DFT results

Formula & Symmetry & System & Functional & Remark & Result & observed \\
\hline
Ta$_3$CN$_2$ & Amm2, orthorhombic & +0.75% uniaxial strain along [010] & DFT-PBEsol & - & volume per atom 11.5 Å³ per atom & - \\
Ru3Sb4 & C2/m & +2.25% uniaxial strain along [010] & DFT-PBEsol & - & length of lattice vector a 12.40 Å; lattice parameter b 4.194 Å; lattice parameter c 5.462 Å; density 9.555 g cm⁻³; mean NN distance 2.639 Å; minimum first-shell coordination distance d$_{min}$ of Sb 2.588 Å & - \\
Ni$_7$Fe & C2/m, monoclinic & - & EAM (force field) & without LO-TO splitting & highest optical phonon frequency at Γ 318 cm⁻¹ & - \\
ScTaO4 & Pnc2 & - & DFT (r2SCAN) & - & compression modulus 187 GPa & - \\
vacancy-ordered double perovskite PtRb$_2$Br$_6$ & Fm$\bar{3}$m, cubic & - & DFT-PBE & - & density 4.520 g cm⁻³; mean NN distance 2.794 Å; length of lattice vector a 10.75 Å; mean distance between the rubidium site and the 12 closest atoms 3.805 Å & a = 10.41 Å (K2PtCl6 type, cubic, X-ray powder diffraction) \\
SbIn$_2$Bi$_3$ & P$\bar{6}$m2, hexagonal & -1.5% biaxial strain in the (10-10) plane & DFT-PBE & - & mean in-plane stress (negative in compression) -0.260 GPa & - \\
NiRu & R$\bar{3}$m, rhombohedral & +1.5% biaxial strain in the (0001) plane & DFT-PBE & - & density of states N(E) averaged over approximately E$_F$ ± 0.2 eV 1.425 states/eV per atom; Fermi-surface average of v$_F$ 3.535 10⁵ m/s; elastic strain energy 8.985 meV per atom; mean in-plane stress (negative in compression) 7.637 GPa & - \\
γ′-Fe4C & Pm-3m & spins ferromagnetic & SCAN & doubtful: it includes the strain energy of another functional's geometry & ΔE$_f$ 0.12 eV per atom & - \\
MnFe2 & P-3m1 & -3% biaxial strain in the (0001) plane & DFT (r2SCAN) & - & lowest q = 0 optical phonon frequency ν$_{opt}$ (minus sign if imaginary) 164.6 cm⁻¹ & - \\
Cu$_6$Pt & R$\bar{3}$m, rhombohedral & -1% biaxial strain in the (0001) plane & optB88-vdW & - & density of states N(E) averaged over approximately E$_F$ ± 0.2 eV 0.315 states/eV per atom & - \\
W$_2$SSe$_3$ & P$\bar{3}$m1, trigonal & P-3m1 order with 20% unlike pairs & DFT (LDA) & - & calculated E$_g$ (direct) 0.969 eV & - \\
Cs$_2$GeSnI$_6$ & P4/m, tetragonal & - & PET-OMat-S (machine-learned potential) & - & c$_{44}$ 5.57 GPa & - \\
AlGaSb$_2$ & P3m1, trigonal & +1.5% uniaxial strain along [11-20] & PBE0@PBE & - & calculated energy gap 1.44 eV & - \\
δ-Pd$_2$Al$_3$ & - & - & DFT-PBEsol & - & ΔE$_f$ -0.79 eV per atom & - \\
Al$_5$PAs$_4$ & R3m, rhombohedral & +1% biaxial strain in the (0001) plane & vdW-DF-cx & - & volume per atom 23.2 Å³ per atom & - \\
RuSe$_2$ & Pnnm, orthorhombic & -1.6% uniaxial strain along [010] & DFT-PBEsol & - & length of lattice vector a 4.865 Å; lattice parameter b 5.843 Å; lattice parameter c 3.758 Å; density 8.053 g cm⁻³; mean NN distance 2.419 Å; minimum first-shell coordination distance d$_{min}$ of Ru 2.419 Å & unstrained RuSe2 (pyrite, Pa-3): density 8.25 g/cm³ \\